NbWS2Se2 in P-6m2, under 1.5 GPa pressure by PBE+D3(BJ) => density of states within about 0.2 eV of the Fermi level 0.481 states/eV per atom
SrAg2Si2 in I4/mmm by r2SCAN => density of states within about 0.2 eV of the Fermi level 0.280 states/eV per atom
MoSiC2 in P3m1 by PBEsol => density of states within about 0.2 eV of the Fermi level 0.305 states/eV per atom, mean Fermi velocity 3.589 10⁵ m/s
AuInSi in I4mm by r2SCAN => density of states within about 0.2 eV of the Fermi level 0.399 states/eV per atom, mean Fermi velocity 10.97 10⁵ m/s
Ag4S3 in R-3m by WC => density of states within about 0.2 eV of the Fermi level 0.616 states/eV per atom
Ru9Rh in P-6m2, biaxial ε∥ = -3%, (0001) plane by LAK => density of states within about 0.2 eV of the Fermi level 0.775 states/eV per atom
Ta2TiC3 in P-3m1 by PBE => density of states within about 0.2 eV of the Fermi level 0.314 states/eV per atom
PdNi3GeSi in P3m1 by PBEsol => density of states within about 0.2 eV of the Fermi level 0.552 states/eV per atom, Drude plasma energy (mean over directions) 5.260 eV, Drude plasma energy (in the basal plane) 5.640 eV, Drude plasma energy (along c) 4.400 eV, resistivity times mean free path, ρλ (mean over directions) 8.909 10⁻¹⁶ Ω m², resistivity times mean free path, ρλ (in the basal plane) 8.009 10⁻¹⁶ Ω m²
La2FeAlO6 in Fm-3m by LDA => density of states within about 0.2 eV of the Fermi level 0.432 states/eV per atom, spin polarisation near the Fermi level -99.97 %, largest spin moment on one atom 0.802 μB
LiMgSn in P6_3/mmc by PBEsol => density of states within about 0.2 eV of the Fermi level 0.380 states/eV per atom
NbSi2C2Sn in Imm2, under 3 GPa pressure by PBEsol => density of states within about 0.2 eV of the Fermi level 0.431 states/eV per atom
PdS in P6_3/mmc by r2SCAN => density of states within about 0.2 eV of the Fermi level 0.496 states/eV per atom, mean Fermi velocity 3.662 10⁵ m/s